compound & space group & system & functional & a-axis length [Å] & b [Å] & lattice constant c [Å] & average bond length at the dopant site (9 nearest neighbors) [Å] & atomic volume change ΔΩ/Ω$_0$ [%] \\
\hline
AuPdLa$_2$Mg$_4$ & Amm2, #38 & Ni$_\text{Au}$, 1-in-4 replacement & DFT (r2SCAN) & 8.290 & 4.419 & 10.47 & 2.860 & -1.248 \\